DFT results

Within HSE06-D3(BJ)//r²SCAN+rVV10 with a ωB97M-V cluster correction, the etch step (*O)2SiF2 + CHF3(g) → (*O)SiF3 + *OCHF2 (CHF3 breaking the Si-O back bond; once the site has reacted with 1 HF) on a-SiO2 with 4.1 F atoms/nm² (Si site with initial bond lengths Si-F 1.56, 1.57 Å and Si-O 1.60, 1.60 Å, breaking the 1.60 Å bond, 1.45 nm² cell) (remark: r2SCAN+rVV10 missed its lab check on barriers; one patch of a glass that a learned potential made; one site of one small amorphous model; the surface is metastable, as it has a lower form) is found to have a ΔE‡ relative to the adsorbed reactants of 2.65 eV, a transition-state energy relative to the separated reactants of 2.36 eV, a back-reaction barrier of 2.69 eV and an overall energy barrier (largest rise from any state to a later one) of 2.65 eV.